DFT results

Task: estimate the HSE06 hybrid DFT result for AlVNb₂O₈ [Cm] (AFM stacking of FM (010) layers).
Answer: largest on-site spin moment 1.820 μ_B

Q: What does SevenNet-0 (machine-learned potential) give for VCrB2 [P-1]?
A: The speed of sound (shear waves, polycrystal) is 4.123 km s⁻¹ and the Θ_D (elastic) is 669.2 K.

Q: What does r²SCAN+rVV10 give for Ge2Zn2SeTe3 [P3m1]?
A: The cell volume per atom is 31.4 A^3/atom.

Q: What does rVV10 give for C₂F₃N [Cmc2₁] (under 3 GPa pressure)?
A: The average electron effective mass is 1.93 m0.